Computed values

rhombohedral magnesium zinc oxide Mg₂Zn₃O₅ (R3̄m), Ag_Mg, 1 in 8
functional: optB88-vdW
M_tot per cell: 1 Bohr magnetons
highest spin magnetic moment among all atomic sites: 0.349 Bohr magnetons